Computed values

(101) surface of α-cristobalite SiO2 with 4.9 Q³ silanols/nm², band of the O-H stretch of weakly hydrogen-bonded OH bonded to Si (one mode per cell) at the reacting site before the step O-MoCl4* + N2H4 → O-MoCl3(NHNH2)* + HCl (earlier: MoCl5 binds at O-H and loses Cl as HCl), 1.6 nm² per periodic cell by r2SCAN+rVV10 → average length of the bonds undergoing the stretching vibration 0.968 angstrom, Cartesian spring constant between the bonded atoms along the internuclear axis 46.1 eV/Å², length of the H···Cl hydrogen bond 2.33 angstrom